Compound & Symmetry & System & Theory & Remark & Result & experimental value \\
\hline
HfCoNiSi3 & R3m & Au-for-Ni substitution (AuNi), 1 out of 4 & SevenNet-l3i5 (machine-learned potential) & - & substitution energy 0.3 eV & - \\
PbSnSSe & Cm & (010) face, 12.6 Å thick film & r²SCAN & - & calculated minimum direct band gap 1.545 eV & - \\
Hf3TaMn4 & P4/mmm & - & MS0 & - & density of states within about 0.4 eV of the Fermi energy 0.699 states/eV per atom; DOS spin polarization near EF -30.59 %; largest single-site spin moment (m_max) 0.758 μ_B & - \\
NaTlCdTe2 & C2/m & Bi-for-Cd substitution (BiCd), 1 out of 6 & r²SCAN & - & substitution energy 1.8 eV & - \\
YAuAgAl & F-43m & (110) face, 9.5 Å thick film & optB88-vdW & - & work function φ 3.5 eV & - \\
Ca2PtAu & Fm-3m & Zr-for-Ca substitution (ZrCa), 1 out of 16 & HSE & doubtful: it includes the strain energy of another functional's geometry & substitution energy 0.0 eV & - \\
PdPt3P2Te6 & C2/m & - & HSE & doubtful: it includes the strain energy of another functional's geometry & ΔEf -0.3 eV/atom & - \\
chalcopyrite copper aluminium ditelluride & - & Ni-for-Al substitution (NiAl), with 25% nickel & HSE & doubtful: the run may have ended in a false, metastable or unconverged electronic or spin state & calculated widest DOS gap near the Fermi level EF 1.222 eV & undoped CuAlTe2 (I-42d): band gap = 2.06 eV \\
SiS2 & Pna21 & (100) surface, 11.7 Å film & GGA-PBEsol & - & electron affinity 4.8 eV & - \\
Cd2Hg2SeTe3 & Pmm2 & - & HSE & - & calculated widest DOS gap near the Fermi level EF 0.545 eV; calculated ε(lowest unoccupied) − ε(highest occupied) 0.545 eV & - \\
Rh9Co2Zn & P4/mmm & neutral missing Rh atom (VRh) (site 1 of 4), 48 atoms per supercell, pure elements as reference & r²SCAN & - & formation energy 1.6 eV & - \\
BeCd2SeTe2 & Imm2 & neutral missing Te atom (VTe) (next to 2 Be and 2 Cd), periodic cell with 30 atoms & r²SCAN & - & calculated widest DOS gap near the Fermi level EF 1.734 eV; calculated ε(lowest unoccupied) − ε(highest occupied) 1.734 eV & - \\
Hf6CN5 & R-3 & neutral missing N atom (VN) (site 1 of 3), 48 atoms per supercell, pure elements as reference & PET-OMAD-S (machine-learned potential) & - & formation energy 3.4 eV & - \\
ZrPtSe4 & C2/m & neutral Li at an interstitial site (Li_{i}), 36 atoms per supercell, pure elements as reference & r²SCAN+D3(BJ) & - & formation energy -1.5 eV & - \\
Fr4Na3AgS4 & C2/m & - & PET-MAD-S 1.6+D3(BJ) (machine-learned potential) & - & ΔEf -1.0 eV/atom & - \\
Pd2In & C2/m & (110) face, 7.4 Å thick film & r²SCAN & - & nearest-neighbor distance averaged over all atoms 2.690 Å; separation of the film's two opposite outermost atomic planes 6.111 Å; minimum interatomic distance 2.639 Å & - \\
Mn2CoNi5 & P4/mmm & - & GGA-PBEsol & - & density of states within about 0.4 eV of the Fermi energy 1.289 states/eV per atom; DOS spin polarization near EF 21.27 %; largest single-site spin moment (m_max) 2.972 μ_B & - \\
yttrium disulfide (YS2) & P-1 & - & HSE & - & unit-cell edge length a 8.796 Å; unit-cell parameter b 4.296 Å; lattice parameter c 7.285 Å; ρ 3.710 g/cm3; nearest-neighbor distance averaged over all atoms 2.505 Å; mean nearest-neighbor distance dNN(S) 2.394 Å & YS2 (phase not stated): density = 4.35 g/cm³ (x-ray) \\
Co2IrCu2Al3 & Pmm2 & - & r²SCAN & - & density of states within about 0.4 eV of the Fermi energy 0.432 states/eV per atom; DOS spin polarization near EF -6.77 %; largest single-site spin moment (m_max) 1.339 μ_B & - \\
SbTe5 & P2/m & neutral missing Te atom (VTe) (next to 6 Te), periodic cell with 48 atoms & MS0 & - & density of states within about 0.4 eV of the Fermi energy 0.444 states/eV per atom & - \\
YSc6Se7S & P-4m2 & middle dopant–dopant configuration & GGA-PBEsol & - & density of states within about 0.4 eV of the Fermi energy 0.480 states/eV per atom & - \\
BiAs2SbSe2Te4 & Pm & - & MACE-MPA-0 (machine-learned potential) & doubtful: it includes the strain energy of another functional's geometry & ΔEf -0.1 eV/atom & - \\
CsKPdH4 & I-4m2 & - & HISS+SOC & - & calculated bandgap 4.1 eV & - \\
ZrPd2Au & I4/mmm & (100) surface, 8.1 Å film & GGA-PBEsol & - & surface formation energy 2.1 J/m2 & - \\